DFT results

Formula & Space group & Case & Theory & Remark & Heat of formation [eV/atom] & expt. \\
\hline
PtPdGe$_{2}$ & Pmn2$_{1}$, #31 & - & PET-OMAD-S (machine-learned potential) & - & -0.52 & - \\
ZnCdSe2O6 & P21/c & - & LDA & - & -1.27 & - \\
Mg$_{2}$STe & Pmn2$_{1}$, #31 & - & LDA & - & -1.09 & - \\
NiPtGeSi & P2$_{1}$/m, #11 & - & PBEsol & - & -0.55 & - \\
Co$_{2}$PdPtSi$_{2}$Ge$_{2}$ & Pm, #6 & - & MACE-MPA-0 (machine-learned potential) & - & -0.45 & - \\
2H-NbS$_{2}$ & P6$_{3}$/mmc, #194 & 2D slab, 1 layer & LDA & doubtful: it includes the strain energy of another functional's geometry & -1.17 & - \\
Re$_{2}$C & P6$_{3}$/mmc, #194 & - & r2SCAN & - & -0.12 & - \\
LiNbO3-type ZnGeO$_{3}$ & - & - & PBE & - & -1.43 & - \\
WC-type NbN & - & - & AM05 & doubtful: it includes the strain energy of another functional's geometry & -1.25 & NbN (hexagonal): formation enthalpy -55.9 kcal/mol (298 K) \\
NbTaO$_{5}$ & C2/m, #12 & - & LDA & - & -3.21 & - \\
Mg$_{2}$GeSiN$_{4}$ & Pc, #7 & - & MACE-MPA-0 (machine-learned potential) & - & -0.95 & - \\
SnGeSe$_{4}$ & C2/m, #12 & 2D slab, 1 layer & LDA & - & -0.17 & - \\